Simulation summary

With G0W0@ωB97X-D3(BJ)//ωB97X-D3(BJ), we obtain for gaseous WMe5 (name: pentamethyltungsten) (remark: not checked against measurements) a binding energy of occupied level 7 (counted from the highest, with levels of like energy grouped) of 13.0 eV, a binding energy of occupied level 8 (counted from the highest, with levels of like energy grouped) of 13.4 eV, a binding energy of occupied level 9 (counted from the highest, with levels of like energy grouped) of 13.6 eV, a binding energy of occupied level 10 (counted from the highest, with levels of like energy grouped) of 14.1 eV, a binding energy of occupied level 11 (counted from the highest, with levels of like energy grouped) of 14.6 eV and a binding energy of occupied level 12 (counted from the highest, with levels of like energy grouped) of 21.2 eV.